Relaxed structures from a DFT study of these cases, among others:
- the reaction 1/2 Br2(g) → Br(surface) on initially bare Al(111), after adsorbing 1.2 Br per nm²
- the reaction Br(g) → Br(surface) on initially bare Al(111), after adsorbing 1.2 Br per nm²
- the reaction HBr(g) → Br(surface) + 1/2 H2(g) on initially bare Al(111), after adsorbing 1.2 Br per nm²
- the removal of one surface atom as AlBr(g) on initially bare Al(111), after adsorbing 1.2 Br per nm²
- the removal of one surface atom as Al(g) on bare Al(111)
- the reaction 1/2 Br2(g) → Br(surface) on initially bare Al(111), after adsorbing 3.6 Br per nm²
- the reaction Br(g) → Br(surface) on initially bare Al(111), after adsorbing 3.6 Br per nm²
- the reaction HBr(g) → Br(surface) + 1/2 H2(g) on initially bare Al(111), after adsorbing 3.6 Br per nm²

They can include metastable forms and reference structures, such as a clean host or a free molecule. Learned potentials proposed many of the starting structures, and made any amorphous part.

The starting surface (Al60), relaxed in r2SCAN+rVV10 with the first 24 atoms held:
60
Lattice="9.7696 0 0 -4.8848 8.4608 0 0 0 29" pbc="T T F"
Al 3.256 0 2
Al 8.141 0 2
Al 0.814 1.41 2
Al 5.699 1.41 2
Al -1.628 2.82 2
Al 3.256 2.82 2
Al 0.814 4.23 2
Al 5.699 4.23 2
Al -1.628 5.641 2
Al 3.256 5.641 2
Al -4.071 7.051 2
Al 0.814 7.051 2
Al 1.628 0 4.303
Al 6.513 0 4.303
Al -0.814 1.41 4.303
Al 4.071 1.41 4.303
Al 1.628 2.82 4.303
Al 6.513 2.82 4.303
Al -0.814 4.23 4.303
Al 4.071 4.23 4.303
Al -3.256 5.641 4.303
Al 1.628 5.641 4.303
Al -0.814 7.051 4.303
Al 4.071 7.051 4.303
Al 2.441 1.407 6.621
Al 7.326 1.407 6.622
Al -0.002 2.818 6.622
Al 4.883 2.817 6.622
Al 2.441 4.228 6.622
Al 7.326 4.227 6.622
Al -0.002 5.638 6.622
Al 4.883 5.638 6.622
Al -2.444 7.048 6.622
Al 2.441 7.048 6.622
Al -0.002 8.458 6.622
Al 4.883 8.458 6.622
Al 0.811 1.406 8.943
Al 5.696 1.405 8.944
Al 3.254 2.816 8.943
Al 8.139 2.816 8.945
Al 0.812 4.226 8.944
Al 5.696 4.226 8.944
Al -1.631 5.636 8.945
Al 3.254 5.636 8.944
Al 0.811 7.046 8.943
Al 5.696 7.046 8.944
Al -1.631 8.456 8.943
Al 3.254 8.456 8.944
Al 4.067 1.405 11.294
Al 8.952 1.405 11.293
Al 1.626 2.815 11.293
Al 6.51 2.815 11.296
Al -0.817 4.225 11.293
Al 4.068 4.226 11.294
Al 1.625 5.635 11.294
Al 6.51 5.636 11.294
Al -0.817 7.046 11.293
Al 4.067 7.046 11.294
Al -3.26 8.456 11.294
Al 1.625 8.456 11.293

The surface at one coverage (Al60Br), relaxed in r2SCAN+rVV10 with the first 24 atoms held:
61
Lattice="9.7696 0 0 -4.8848 8.4608 0 0 0 29" pbc="T T F"
Al 3.256 0 2
Al 8.141 0 2
Al 0.814 1.41 2
Al 5.699 1.41 2
Al -1.628 2.82 2
Al 3.256 2.82 2
Al 0.814 4.23 2
Al 5.699 4.23 2
Al -1.628 5.641 2
Al 3.256 5.641 2
Al -4.071 7.051 2
Al 0.814 7.051 2
Al 1.628 0 4.303
Al 6.513 0 4.303
Al -0.814 1.41 4.303
Al 4.071 1.41 4.303
Al 1.628 2.82 4.303
Al 6.513 2.82 4.303
Al -0.814 4.23 4.303
Al 4.071 4.23 4.303
Al -3.256 5.641 4.303
Al 1.628 5.641 4.303
Al -0.814 7.051 4.303
Al 4.071 7.051 4.303
Al 4.88 0 6.618
Al 2.444 1.412 6.616
Al 7.33 1.403 6.626
Al 0.001 2.822 6.616
Al 4.883 2.816 6.618
Al -2.441 4.226 6.618
Al 2.444 4.232 6.626
Al -0.004 5.637 6.618
Al 4.882 5.64 6.611
Al -2.45 7.05 6.626
Al 2.444 7.048 6.611
Al 4.884 8.459 6.608
Al 0.817 1.415 8.917
Al 5.699 1.403 8.938
Al 3.258 2.822 8.935
Al 8.143 2.814 8.934
Al 0.815 4.232 8.934
Al 5.7 4.221 8.925
Al -1.635 5.637 8.938
Al 0.805 7.047 8.923
Al -1.635 8.459 8.935
Al 3.266 5.657 8.953
Al 5.674 7.048 8.955
Al 3.267 8.437 8.955
Al 1.641 0.011 11.254
Al 6.493 0.002 11.261
Al -0.81 1.427 11.253
Al 4.071 1.409 11.29
Al 1.629 2.82 11.28
Al 6.516 2.814 11.288
Al -0.816 4.23 11.29
Al 4.078 4.215 11.26
Al -3.246 5.625 11.264
Al 1.611 5.638 11.257
Al -0.818 7.05 11.287
Al 4.068 7.047 11.569
Br 4.074 7.13 13.935

The surface at one coverage (Al60Br3), relaxed in r2SCAN+rVV10 with the first 24 atoms held:
63
Lattice="9.7696 0 0 -4.8848 8.4608 0 0 0 29" pbc="T T F"
Al 3.256 0 2
Al 8.141 0 2
Al 0.814 1.41 2
Al 5.699 1.41 2
Al -1.628 2.82 2
Al 3.256 2.82 2
Al 0.814 4.23 2
Al 5.699 4.23 2
Al -1.628 5.641 2
Al 3.256 5.641 2
Al -4.071 7.051 2
Al 0.814 7.051 2
Al 1.628 0 4.303
Al 6.513 0 4.303
Al -0.814 1.41 4.303
Al 4.071 1.41 4.303
Al 1.628 2.82 4.303
Al 6.513 2.82 4.303
Al -0.814 4.23 4.303
Al 4.071 4.23 4.303
Al -3.256 5.641 4.303
Al 1.628 5.641 4.303
Al -0.814 7.051 4.303
Al 4.071 7.051 4.303
Al 4.886 0.008 6.587
Al 2.449 1.42 6.614
Al 7.33 1.408 6.595
Al -0.003 2.818 6.598
Al 4.881 2.819 6.631
Al -2.444 4.239 6.623
Al 2.451 4.22 6.603
Al -0.017 5.637 6.623
Al 4.887 5.641 6.602
Al -2.448 7.039 6.602
Al 2.449 7.052 6.61
Al 4.879 8.456 6.628
Al 0.805 1.408 8.891
Al 5.718 1.38 8.93
Al -1.622 2.809 8.905
Al 0.83 4.21 8.896
Al 5.703 4.221 8.919
Al 3.277 5.617 8.911
Al 5.701 7.029 8.926
Al 0.815 7.067 8.891
Al -1.624 8.437 8.883
Al 3.252 2.828 8.997
Al -1.638 5.655 8.996
Al 3.234 8.449 8.955
Al 1.596 5.706 11.136
Al 1.599 0.07 11.161
Al 4.098 1.35 11.183
Al 6.529 2.822 11.241
Al -0.778 4.177 11.198
Al 4.086 7.037 11.245
Al -0.809 1.421 11.254
Al -0.798 7.062 11.315
Al 1.614 2.806 11.351
Al 4.111 4.235 11.362
Al 6.493 5.607 11.37
Al 6.532 0.009 11.62
Br 2.755 3.638 13.524
Br -2.125 6.453 13.514
Br 1.639 8.431 13.975

The surface at one coverage (Al60Br3), relaxed in r2SCAN+rVV10 with the first 24 atoms held:
63
Lattice="9.7696 0 0 -4.8848 8.4608 0 0 0 29" pbc="T T F"
Al 3.256 0 2
Al 8.141 0 2
Al 0.814 1.41 2
Al 5.699 1.41 2
Al -1.628 2.82 2
Al 3.256 2.82 2
Al 0.814 4.23 2
Al 5.699 4.23 2
Al -1.628 5.641 2
Al 3.256 5.641 2
Al -4.071 7.051 2
Al 0.814 7.051 2
Al 1.628 0 4.303
Al 6.513 0 4.303
Al -0.814 1.41 4.303
Al 4.071 1.41 4.303
Al 1.628 2.82 4.303
Al 6.513 2.82 4.303
Al -0.814 4.23 4.303
Al 4.071 4.23 4.303
Al -3.256 5.641 4.303
Al 1.628 5.641 4.303
Al -0.814 7.051 4.303
Al 4.071 7.051 4.303
Al 9.765 0.002 6.615
Al 2.457 1.402 6.621
Al 7.325 1.42 6.61
Al 0.002 2.825 6.614
Al 4.891 2.824 6.612
Al -2.44 4.236 6.619
Al 2.446 4.227 6.608
Al 0.001 5.636 6.625
Al 4.88 5.642 6.614
Al -2.441 7.041 6.603
Al 2.43 7.055 6.614
Al 0.008 8.459 6.611
Al 8.133 0.015 8.901
Al 0.823 1.417 8.924
Al 5.697 1.423 8.903
Al 3.255 2.822 8.943
Al 8.134 2.823 8.905
Al 5.696 4.234 8.912
Al 3.257 5.634 8.922
Al -4.07 7.051 8.911
Al -1.607 8.441 8.937
Al 0.814 4.237 8.989
Al -1.622 5.663 8.962
Al 0.796 7.039 9.003
Al 6.53 0.037 11.205
Al 4.067 1.393 11.228
Al 8.951 1.393 11.211
Al -0.872 4.207 11.223
Al 6.497 5.638 11.245
Al 4.104 7.072 11.238
Al -3.237 8.45 11.222
Al 6.478 2.8 11.264
Al 4.079 4.238 11.264
Al 1.645 2.83 11.443
Al 1.695 5.691 11.374
Al -0.219 4.382 13.716
Br 1.129 6.313 14.04
Br 1.39 2.651 14.134
Br -1.951 4.274 15.181

The surface at one coverage (Al60Br4), relaxed in r2SCAN+rVV10 with the first 24 atoms held:
64
Lattice="9.7696 0 0 -4.8848 8.4608 0 0 0 29" pbc="T T F"
Al 3.256 0 2
Al 8.141 0 2
Al 0.814 1.41 2
Al 5.699 1.41 2
Al -1.628 2.82 2
Al 3.256 2.82 2
Al 0.814 4.23 2
Al 5.699 4.23 2
Al -1.628 5.641 2
Al 3.256 5.641 2
Al -4.071 7.051 2
Al 0.814 7.051 2
Al 1.628 0 4.303
Al 6.513 0 4.303
Al -0.814 1.41 4.303
Al 4.071 1.41 4.303
Al 1.628 2.82 4.303
Al 6.513 2.82 4.303
Al -0.814 4.23 4.303
Al 4.071 4.23 4.303
Al -3.256 5.641 4.303
Al 1.628 5.641 4.303
Al -0.814 7.051 4.303
Al 4.071 7.051 4.303
Al 2.441 1.401 6.617
Al 7.328 1.407 6.611
Al -0.007 2.83 6.588
Al 4.895 2.806 6.621
Al -2.43 4.231 6.608
Al 2.44 4.223 6.602
Al 0.008 5.645 6.616
Al 4.883 5.631 6.596
Al -2.435 7.05 6.608
Al 2.441 7.056 6.627
Al 0 8.458 6.628
Al 4.86 8.456 6.631
Al 0.8 1.418 8.908
Al -1.613 2.816 8.898
Al 3.238 2.828 8.9
Al 0.802 4.22 8.908
Al 5.707 4.23 8.895
Al -1.629 5.618 8.901
Al 3.245 5.64 8.909
Al 5.707 7.034 8.904
Al 8.114 0.04 9.017
Al 5.703 1.395 8.982
Al 0.825 7.056 9.001
Al -1.58 8.454 8.994
Al 6.511 2.879 11.19
Al 1.607 5.547 11.239
Al 4.075 7.01 11.156
Al -3.255 8.452 11.185
Al 4.06 1.509 11.286
Al 1.605 2.786 11.255
Al -0.822 4.183 11.268
Al 4.066 4.227 11.253
Al -3.238 5.636 11.272
Al -0.812 6.931 11.297
Al 8.937 1.403 11.428
Br 4.752 0.028 13.171
Al 4.031 7.152 13.727
Br 8.591 1.076 14.035
Br -3.665 6.594 14.581
Br 2.32 5.992 14.727

The surface at one coverage (Al60Br6), relaxed in r2SCAN+rVV10 with the first 24 atoms held:
66
Lattice="9.7696 0 0 -4.8848 8.4608 0 0 0 29" pbc="T T F"
Al 3.256 0 2
Al 8.141 0 2
Al 0.814 1.41 2
Al 5.699 1.41 2
Al -1.628 2.82 2
Al 3.256 2.82 2
Al 0.814 4.23 2
Al 5.699 4.23 2
Al -1.628 5.641 2
Al 3.256 5.641 2
Al -4.071 7.051 2
Al 0.814 7.051 2
Al 1.628 0 4.303
Al 6.513 0 4.303
Al -0.814 1.41 4.303
Al 4.071 1.41 4.303
Al 1.628 2.82 4.303
Al 6.513 2.82 4.303
Al -0.814 4.23 4.303
Al 4.071 4.23 4.303
Al -3.256 5.641 4.303
Al 1.628 5.641 4.303
Al -0.814 7.051 4.303
Al 4.071 7.051 4.303
Al 0.007 0.007 6.607
Al 2.44 1.407 6.642
Al 7.313 1.413 6.615
Al 0 2.812 6.594
Al 4.884 2.821 6.611
Al -2.443 4.237 6.6
Al 2.461 4.219 6.622
Al 0.001 5.648 6.603
Al 4.9 5.643 6.585
Al 2.435 7.045 6.6
Al -2.441 7.061 6.615
Al -0.012 8.458 6.628
Al 8.142 2.811 8.896
Al 0.798 4.241 8.869
Al 5.708 4.237 8.862
Al -1.646 5.636 8.881
Al 3.28 5.657 8.882
Al 5.682 7.037 8.905
Al 3.288 8.449 8.904
Al 3.251 0.002 9.042
Al 0.834 1.412 9.017
Al 5.664 1.406 8.954
Al 3.265 2.8 8.972
Al 0.792 7.085 8.972
Al 6.58 0.043 11.23
Al 6.486 2.852 11.165
Al -0.819 4.236 11.197
Al 4.101 4.259 11.162
Al 1.656 5.629 11.155
Al 6.508 5.609 11.247
Al 1.618 2.939 11.253
Al -0.865 6.959 11.294
Al -3.295 8.376 11.293
Al 8.928 1.433 11.374
Al 4.076 7.049 11.432
Br 2.265 1.54 13.164
Br 0.311 8.088 13.261
Br 8.44 1.882 14.077
Br 4.065 6.615 14.075
Al 8.804 0.044 15.553
Br 1.032 0.26 16.57
Br 2.07 8.249 16.808

The surface at one coverage (Al60Br9), relaxed in r2SCAN+rVV10 with the first 24 atoms held:
69
Lattice="9.7696 0 0 -4.8848 8.4608 0 0 0 29" pbc="T T F"
Al 3.256 0 2
Al 8.141 0 2
Al 0.814 1.41 2
Al 5.699 1.41 2
Al -1.628 2.82 2
Al 3.256 2.82 2
Al 0.814 4.23 2
Al 5.699 4.23 2
Al -1.628 5.641 2
Al 3.256 5.641 2
Al -4.071 7.051 2
Al 0.814 7.051 2
Al 1.628 0 4.303
Al 6.513 0 4.303
Al -0.814 1.41 4.303
Al 4.071 1.41 4.303
Al 1.628 2.82 4.303
Al 6.513 2.82 4.303
Al -0.814 4.23 4.303
Al 4.071 4.23 4.303
Al -3.256 5.641 4.303
Al 1.628 5.641 4.303
Al -0.814 7.051 4.303
Al 4.071 7.051 4.303
Al -0.006 0.014 6.602
Al 2.43 1.414 6.581
Al 7.336 1.423 6.606
Al -0.005 2.824 6.613
Al 4.879 2.823 6.615
Al -2.434 4.226 6.63
Al 2.418 4.229 6.623
Al 0.013 5.629 6.645
Al 4.887 5.638 6.585
Al -2.431 7.032 6.607
Al 2.438 7.063 6.574
Al 0.012 8.452 6.59
Al 3.262 5.672 8.836
Al -4.081 7.069 8.846
Al 3.264 0.022 8.858
Al 5.696 1.37 8.888
Al 3.227 2.805 8.938
Al 5.758 4.246 8.948
Al 0.825 7.057 8.906
Al 3.23 8.448 8.903
Al 0.799 1.452 8.953
Al -1.582 2.822 9.016
Al -1.607 5.617 8.988
Al 0.825 4.238 9.071
Al 1.584 0 11.136
Al 4.056 4.273 11.065
Al 6.539 2.701 11.216
Al -3.272 5.736 11.241
Al 1.647 5.686 11.248
Al 4.035 7.005 11.245
Al -0.881 7.191 11.17
Al 8.944 1.267 11.277
Al 4.03 1.481 11.29
Al 1.589 8.426 11.462
Br 7.025 4.178 13.161
Br 0.78 5.028 13.551
Br 3.515 2.442 13.761
Br -0.172 1.581 13.938
Br 6.281 0.177 14.156
Br 4.157 6.172 14.653
Br -2.258 7.46 14.697
Al 1.926 1.147 14.976
Al 1.946 6.523 15.029
Br 1.791 1.979 17.049
Br 1.111 6.249 17.08

The surface at one coverage (Al60Br12), relaxed in r2SCAN+rVV10 with the first 24 atoms held:
72
Lattice="9.7696 0 0 -4.8848 8.4608 0 0 0 29" pbc="T T F"
Al 3.256 0 2
Al 8.141 0 2
Al 0.814 1.41 2
Al 5.699 1.41 2
Al -1.628 2.82 2
Al 3.256 2.82 2
Al 0.814 4.23 2
Al 5.699 4.23 2
Al -1.628 5.641 2
Al 3.256 5.641 2
Al -4.071 7.051 2
Al 0.814 7.051 2
Al 1.628 0 4.303
Al 6.513 0 4.303
Al -0.814 1.41 4.303
Al 4.071 1.41 4.303
Al 1.628 2.82 4.303
Al 6.513 2.82 4.303
Al -0.814 4.23 4.303
Al 4.071 4.23 4.303
Al -3.256 5.641 4.303
Al 1.628 5.641 4.303
Al -0.814 7.051 4.303
Al 4.071 7.051 4.303
Al 4.877 0 6.58
Al 2.444 1.399 6.556
Al 7.333 1.401 6.612
Al 0.009 2.821 6.583
Al 4.888 2.839 6.583
Al -2.44 4.244 6.596
Al 2.453 4.24 6.6
Al -0.006 5.63 6.601
Al 4.893 5.636 6.594
Al -2.44 7.046 6.625
Al 2.458 7.045 6.583
Al 4.887 8.448 6.595
Al 0.802 1.407 8.857
Al 5.658 1.439 8.866
Al -1.623 2.847 8.9
Al 3.214 2.751 8.868
Al 0.813 4.225 8.909
Al 0.835 7.037 8.853
Al 5.687 7.019 8.944
Al 3.301 8.432 8.95
Al -1.602 8.456 8.896
Al 5.702 4.24 8.958
Al -1.629 5.622 9.011
Al 3.272 5.645 8.953
Al 6.497 0.112 11.027
Al 3.987 4.067 11.048
Al -3.23 8.342 11.096
Al 6.474 2.866 11.231
Al -0.683 7.117 11.202
Al 8.906 1.463 11.257
Al 1.622 2.708 11.252
Al 1.788 5.683 11.318
Al -0.673 4.311 11.377
Br -3.71 7.07 13.333
Br 5.484 3.372 13.666
Br 8.357 1.026 13.799
Br 2.083 2.244 13.806
Br 2.557 5.881 13.842
Br -0.882 4.501 14.031
Br -0.289 8.184 14.036
Al 0.713 0.533 14.647
Al 0.479 6.203 14.946
Al 5.587 3.377 16.289
Br 6.626 5.34 16.706
Br 0.815 0.396 16.849
Br 6.713 1.507 16.866
Br 3.403 3.389 16.856
Br 0.668 6.107 17.153
